DFT results

a-In-Ga-O (cation ratio In:Ga = 1:1), O atom (bonded to 2 In and 1 Ga; 2.44 Å from the defect) at interstitial H (charge -1; as a hydroxyl; nearest metals In at 2.5 Å, In at 2.5 Å, In at 2.6 Å, In at 2.8 Å and Ga at 3.0 Å) by HSE06 on r2SCAN geometries (remark: such values missed their lab check; a learned potential made the glass; metals trap two of the electrons, and in HSE06 such forms are almost never as stable as charge +1; includes a lasting rearrangement of the glass) → quadrupole coupling C_Q of ¹⁷O 4.45 MHz
bare Al(111), ordered monolayer of the phosphonic acid C8H19O3P (R-PO(OH)2 → RPO3H* + ½ H2, R = octyl), 3.63 molecules per nm², 1 per cell by optB88-vdW on rev-vdW-DF2 geometries (remark: this kind of calculation missed its lab check; such changes were mostly too negative; noisy by about 0.05 eV; a thicker slab binds a little more weakly) → change in work function on coating -1.68 eV